[DFT (PBE)] (100) ZrPtSi₂ surface (Pmn2₁), 12.3 Å film: surface energy = 1.12 J m⁻²
[r2SCAN meta-GGA] (110) TiMo₆ surface (C2/m), 8.6 Å film: vacuum work function = 4.26 eV
[optB86b-vdW] (0001) alpha-quartz germanium(IV) oxide surface, 9.6 Å film (remark: doubtful: it includes the strain energy of another functional's geometry): surface energy = 0.77 J m⁻²
[HSE03] SiSSe (P3m1): theoretical Eg^dir = 2.049 eV
[DFT (PBE)] technetium (Tc) (Fm3̄m), (001) surface plane, 7.7 Å film: vacuum work function = 4.45 eV; vs observed: Tc (P63/mmc): work function 4.88 eV (polycrystal)
[DFT (PBEsol)] Ti₂CuAl (Pmmm): K0 = 128 GPa
[DFT (PBE)] 4H hexagonal metallic silver, substitutional cadmium (CdAg) (site 2 of 2), 1 in 36: substitutional energy = -0.30 eV
[r2SCAN meta-GGA] cubic Laves phase MgZn₂, scandium at the magnesium position (ScMg), 1 in 8: D(E) averaged from about 0.4 eV below to about 0.4 eV above EF = 0.290 states/eV per atom